Crystal	Symmetry	Method	Result
PbSiS4	I-4	AM05	m_h* (harmonic average over directions) 0.746 m_0
CsLiCdSe2	No. 119	DFT (PBEsol)	m_h* (harmonic average over directions) 0.504 m_0; G_Hill 15.12 GPa; Young's modulus E in the Hill approximation 37.63 GPa; single-crystal elastic constant C11 55.25 GPa; single-crystal elastic constant C12 10.24 GPa
ordered MgSe0.4Te0.6	No. 160	mTASK	m_h* (harmonic average over directions) 0.693 m_0
CdGaAlSeS2Te	No. 1	vdW-DF3-opt2	m_h* (harmonic average over directions) 0.349 m_0